{"compound": "a-SiO2 in contact with Ga2AsSb", "method": "r2SCAN", "remark": "a learned potential made the glass; this method failed its lab check", "insulator density [g/cm³]": 2.308, "gate dielectric optical permittivity ε_opt": 2.179}